{"formula": "Si(110):H", "case": "reaction SiH3CH3(g) + H* → SiH2CH3* + H2(g) (exchange with a surface group; the molecule's Si atom gives one of its own H atoms to the leaving group, and takes the surface's) at a surface Si atom, in-plane supercell area of 1.25 nm²", "xc": "r2SCAN+rVV10", "zero-point correction to the activation barrier (from the adsorbed state) [eV]": -0.11, "zero-point correction to the transition-state energy (relative to the separated reactants) [eV]": -0.09, "zero-point correction to the adsorption energy before reaction [eV]": 0.02, "zero-point correction to the reaction energy (from the separated reactants to the separated products) [eV]": -0.10}
{"formula": "monolayer SnS in the SnS-type structure", "case": "at -1% biaxial strain, in a form with the cell's two metals shifted opposite ways, on the polar form's lattice", "xc": "r2SCAN+rVV10", "remark": "not checked against measurements", "energy relative to the polar form [meV per 4-atom cell]": 64.13}
{"formula": "amorphous Ga-Zn oxide (Ga:Zn = 5:1)", "case": "Ga atom (bonded to 5 O at 1.90 to 2.00 Å), defect-free, quenched sample 1", "xc": "r2SCAN with semicore states", "remark": "such values missed their lab check; a learned potential made the glass; the sign means little, as η is near 1", "quadrupole coupling C_Q of ⁷¹Ga [MHz]": 16.8}
{"formula": "amorphous SiBCN with 8% H (modelled as Si28B24N54C8H10)", "case": "reaction Si-N + NH3 → Si-NH2 + H-N of one molecule with one Si-N bond, at one 1.67 Å bond picked as typical, with the attacked Si bonded to 3 N and 1 C, and the leaving N to 3 Si at angles of 124° and 140° to the bond", "xc": "r2SCAN+rVV10", "remark": "the glass is a bond-switching model; other bonds change too; this glass's gap and easiest reactions may be those of defects; the attacked bond doesn't fully break", "zero-point correction to the transition-state energy (relative to the free gas and the empty glass) [eV]": 0.07, "zero-point correction to the reaction energy (from the free gas and the empty glass) [eV]": 0.18}
{"formula": "an O vacancy with added S near the interface of amorphous Al2O3 on amorphous In3GaZn2O8", "case": "0.4 Å into the amorphous Al2O3 from interface 1", "xc": "HSE", "remark": "one site in one model; a lower structure may be missing; the passivant doesn't stay bonded at the defect; its depth differs with its charge; not checked against measurements", "passivation reaction energy (negative if exothermic) exchanging atoms with orthorhombic S8 (Fermi level at mid-gap of amorphous In3GaZn2O8) [eV]": 1.30, "passivation reaction energy (negative if exothermic) from H2S, releasing H2 (Fermi level at mid-gap of amorphous In3GaZn2O8) [eV]": 1.73}
{"formula": "an intermediate of the gas-phase ligand exchange Ir(EtCp)(chd) + AlH3 → IrH(chd) + AlH2(EtCp)", "case": "singlet, with both the old and the new bonds; chd: 1,3-cyclohexadiene", "xc": "ωB97X-D3(BJ)", "Ir-C distance (bond that the reaction breaks) [Å]": 2.33, "Ir-C Mayer bond order (bond that the reaction breaks)": 0.83, "Al-H distance (bond that the reaction breaks) [Å]": 1.91, "Al-H Mayer bond order (bond that the reaction breaks)": 0.39, "Ir-H distance (bond that the reaction forms) [Å]": 1.68, "Ir-H Mayer bond order (bond that the reaction forms)": 0.55}
{"formula": "gaseous SiFClBr", "case": "name: bromochlorofluorosilyl radical", "xc": "ωB97X-D3(BJ)", "Hirshfeld spin population on the Cl atom": 0.12, "Hirshfeld spin population on the Br atom": 0.14}
{"formula": "the reaction Ir(acac)3(g) + 9 NH3(g) → Ir(s) + 9 HCN(g) + 6 CO(g) + 39/2 H2(g)", "case": "acac: acetylacetonate", "xc": "r2SCAN+rVV10//rev-vdW-DF2", "remark": "this method missed its lab check, putting depositions too far uphill", "electronic reaction energy [eV]": 31.37, "reaction free energy with each gas at 1 bar (200 °C) [eV]": 10.26, "reaction free energy with each gas at 1 bar (300 °C) [eV]": 6.88, "reaction free energy with each gas at 1 bar (400 °C) [eV]": 3.46}
{"formula": "Sn(NMe2)4 adsorbed on TiN(111), with a full layer of O in the places of the next N, and H on one O in three", "case": "intact molecule, surface coverage 1.08 nm^-2", "xc": "r2SCAN+rVV10", "remark": "an idealized termination; at best metastable, as a reacted form is lower in r2SCAN+rVV10", "net Bader charge on the adsorbate [e]": 0.01, "work function change on adsorption [eV]": 0.05}
{"formula": "zinc-blende GaAs", "sg": "F-43m", "case": "interstitial C, charge +1, spin 1/2, about C2v symmetry, nucleus: Ga with 4 As at 2.44 to 2.45 Å, 7.33 Å from the atom with the most spin, mean of 4 alike", "xc": "DD-PBE0 on HSE06 geometries", "remark": "the isotropic part lacks core polarization", "isotropic ⁶⁹Ga hyperfine coupling a [MHz]": 9.00, "axial ⁶⁹Ga hyperfine coupling b (A∥ = a + 2b) [MHz]": 0.80}
{"formula": "single Rh atom on free-standing graphene with a six-atom vacancy (one ring removed) whose 6 edge atoms are substituted by O", "xc": "RPBE on r2SCAN+rVV10 geometries", "remark": "not checked against measurements", "barrier to pass through the sheet from where it lands [eV]": 1.63}
{"formula": "aqueous cleavage of the Si-O bond of Si(OSi(OH)3)2F-OSi(OH)3 (a cluster model of SiO2) by water", "case": "extra explicit H2O: 3, medium: pure water, mechanism: associative", "xc": "ωB97M-V/SMD//B3LYP-D4", "remark": "this method missed its lab check; the change with temperature is unreliable", "Gibbs energy barrier at 80 °C (largest rise from the reactants or any minimum reached first) [kJ/mol]": 67.4, "log10 of the Eyring rate per bond in s⁻¹ (80 °C, in pure water)": 2.9, "Gibbs energy barrier at 160 °C (largest rise from the reactants or any minimum reached first) [kJ/mol]": 84.1, "log10 of the Eyring rate per bond in s⁻¹ (160 °C, in pure water)": 2.8}
{"formula": "low-density a-InGaZnO4 (ρ = 4.75 g/cm³)", "case": "Ga atom (neighbours O at 1.79, 1.81, 1.84 and 1.84 Å; nearest metal In at 2.97 Å; 2.38 Å from the defect) at interstitial H (charge +1; as a hydroxyl; nearest metals Ga at 2.4 Å, Zn at 2.6 Å, Ga at 3.2 Å, In at 3.2 Å and Ga at 3.4 Å)", "xc": "LAK on r2SCAN geometries", "remark": "such values missed their lab check; a learned potential made the glass; includes a lasting rearrangement of the glass", "quadrupole coupling C_Q of ⁷¹Ga [MHz]": 15.6, "field-gradient asymmetry η": 0.76}
{"formula": "indium gallium oxide (amorphous, 1 In per 1 Ga)", "case": "O atom (bonded to 3 Ga; 2.73 Å from the defect) at interstitial H (charge -1; as H on metal; nearest metals Ga at 1.7 Å, In at 2.0 Å, Ga at 2.7 Å, In at 3.3 Å and In at 3.3 Å)", "xc": "r²SCAN", "remark": "not checked against measurements; a learned potential made the glass; usually not the lowest form at this charge; without the cell's charged background, about 0.2 eV higher per unit of positive charge; with the core hole its sign may differ", "initial-state O 1s binding-energy shift (relative to its element's mean in the defect-free film) [eV]": 0.04, "initial-state O 1s binding-energy shift (relative to the same atom without the defect) [eV]": -0.11}
{"formula": "gas-phase reaction Al(CH3)3 → Al(CH2)(CH3) + CH4", "xc": "r2SCAN-D4//PBE0-D3(BJ)", "remark": "the same calculation in ωB97M-V missed its lab check on main-group barriers", "activation enthalpy at 298 K (one step) [kJ/mol]": 299.4}
{"formula": "B20 RuSi", "case": "fluorine interstitial (F_{i})", "xc": "r²SCAN", "Bader charge of the F atom (defect charge +1) [e]": -0.89, "Bader charge of the F atom (defect charge 0) [e]": -0.89}
{"formula": "the gas-phase dissociative ionization e⁻ + PHCl → PCl + H⁺ + 2 e⁻", "xc": "CCSD(T)//ωB97X-D3(BJ)", "remark": "not checked against measurements", "thermochemical threshold energy at 0 K [eV]": 16.62}
{"formula": "monoclinic HfO2", "sg": "P21/c", "case": "Au on Hf's site, net spin 1 μB at charge -2 and 0 μB at charge -3", "xc": "HISS", "remark": "it has rearranged away from the named sites; such values missed their lab check", "vertical emission energy if radiative (electron capture at charge -2) [eV]": 0.54, "vertical photoionization energy (electron release from charge -3) [eV]": 4.62}
{"formula": "Hf/C co-substituted wurtzite Al0.67Sc0.33N (4.17% of cation sites Hf, 4.17% of anion sites C)", "case": "fully relaxed, single Al30Sc16Hf2C2N46 SQS", "xc": "HSE", "static permittivity perpendicular to c (at fixed strain)": 9.64, "static permittivity along c (at fixed strain)": 14.78}
{"formula": "ethylbenzene adlayer on Mo(110)", "case": "1.12 nm² cell, PhEt: ethylbenzene", "xc": "r2SCAN+rVV10//rev-vdW-DF2", "remark": "not checked against measurements", "mean adsorption energy per adsorbate (negative if bound) (0.9 per nm²) [eV]": -2.95, "mean adsorption energy per adsorbate (negative if bound) (1.8 per nm²) [eV]": -2.85, "mean adsorption energy per adsorbate (negative if bound) (2.7 per nm²) [eV]": -2.40}
{"formula": "gaseous Ru(C6H6)(cod)", "case": "name: (benzene)(1,5-cyclooctadiene)ruthenium", "xc": "r2SCAN-D4//ωB97X-D3(BJ)", "remark": "not checked against measurements; the ion is at best metastable", "adiabatic electron affinity [eV]": -0.21, "anion vertical detachment energy [eV]": 0.37}
{"formula": "a free-standing (101) film of 8 cation layers cut from polar orthorhombic (Pca21) ZrO2", "case": "polar axis c, at +1.5% biaxial strain, with 1 × (OH⁻ added on the positive face and H⁺ added on the negative face) per 38 Å² cell", "xc": "r2SCAN+rVV10", "remark": "not checked against measurements; sensitive to the arrangement of H; the k-mesh can miss a band edge", "electron affinity (from the bulk band edge, polarization's positive face) [eV]": 3.09, "electron affinity (from the bulk band edge, polarization's negative face) [eV]": 1.64}
{"formula": "amorphous Ta2O5 surface bearing 4.7 OH groups per nm²", "case": "reaction O-H* + MoO2Cl2 → O-MoO2Cl* + HCl at a full inhibitor layer of butanethiol (bound by BuSH + OH* → C4H9S* + H2O; 3.1 per nm²), less one molecule per cell,, in-plane cell area 1.27 nm², pressure of the gas 10 Pa", "xc": "transition-state theory on HSE06-D3(BJ)//r2SCAN+rVV10", "remark": "not checked against measurements; an unconfirmed saddle; one patch of a glass that a learned potential made; the slab has a lower form; with estimated vibrations", "Arrhenius activation energy of the reaction from the adsorbed state (400 °C) [eV]": 0.61, "log10 of the rate constant of the reaction from the adsorbed state in s⁻¹ (400 °C)": 8.6, "log10 of the reverse rate constant in s⁻¹ (400 °C)": 12.1, "log10 of the reaction probability per collision (400 °C)": -0.6}
{"formula": "amorphous 4:2:3 indium-gallium-zinc oxide", "case": "O atom (bonded to 2 In and 1 Ga at 1.79 to 2.16 Å), quenched sample no. 1, free of defects", "xc": "LAK on r2SCAN geometries", "remark": "such values missed their lab check; a learned potential made the glass; the sign means little, as η is near 1", "quadrupole coupling C_Q of ¹⁷O [MHz]": -3.05}
{"formula": "one indium atom incorporated on the niobium sublattice of NbSi2 at 1.2 Å below the silicon-terminated (10-12) face", "case": "relaxed In position: off-site", "xc": "BEEF-vdW on rescaled rev-vdW-DF2 geometries", "remark": "the same calculation in rev-vdW-DF2 missed its lab check on pure metals", "substitution energy (In taken from gaseous InH3 minus 3/2 H2, Nb returned to solid Nb) [eV]": -0.49, "segregation energy (from the like site 4.1 Å deep, negative if this site is favored) [eV]": -2.86}
{"formula": "gaseous Au(C2H4)", "case": "name: (ethylene)gold", "xc": "ωB97X-D3(BJ)", "zero-point energy [eV]": 1.434, "lowest harmonic wavenumber [cm-1]": 119, "highest harmonic wavenumber [cm-1]": 3270}
{"formula": "gallium zinc oxide (amorphous, 1 Ga per 2 Zn)", "case": "Zn atom (bonded to 4 O at 1.98 to 2.22 Å), quenched sample no. 1, free of defects", "xc": "r²SCAN", "remark": "such values missed their lab check; a learned potential made the glass", "quadrupole coupling C_Q of ⁶⁷Zn [MHz]": 31.2, "field-gradient asymmetry η": 0.41}
{"formula": "an isolated pair of neutral Ba and Hg atoms", "case": "lowest electronic state found, head-on collision, by centre-of-mass energy", "xc": "scalar-relativistic r2SCAN", "remark": "not checked against measurements", "distance of closest approach (at 1000 eV) [Å]": 0.785, "distance of closest approach (at 3000 eV) [Å]": 0.577}
{"formula": "polar orthorhombic (Pca21) ZrO2 with In on 6.25% of the cation sites and compensating vacancies on 1.56% of the O sites", "case": "(111) film, 0% biaxial strain, one Zr30In2O63 SQS", "xc": "r2SCAN+rVV10", "mean Born effective charge of In [e]": 3.66, "mean Born effective charge of Zr [e]": 5.34, "mean Born effective charge of O [e]": -2.66}
{"formula": "Ni2Si", "sg": "No. 62", "case": "silicon self-interstitial (Si_{i})", "xc": "PBEsol + transition-state theory with r2SCAN vibrations", "remark": "the same calculation in r2SCAN missed its lab check on diffusion in compounds; its lowest form is Si on Ni's site plus Ni interstitial", "log10 of the defect's own diffusion coefficient in cm²/s at 300 °C (along c)": -9.2}
{"formula": "HfCp2 adsorbed on Si-terminated HfSi(210) (axes b < c < a)", "xc": "rev-vdW-DF2", "remark": "this method missed its lab check", "formation energy (against Hf(s), CH4(g) and H2(g)) [eV]": 9.06}
{"formula": "gaseous FeF2(CO)3⁺", "case": "sextet, cation of: tricarbonyldifluoroiron", "xc": "B2GP-PLYP-D3(BJ)//ωB97X-D3(BJ)", "remark": "a ground state's spin is unsure", "electronic energy of the quartet relative to the sextet [eV]": 0.17}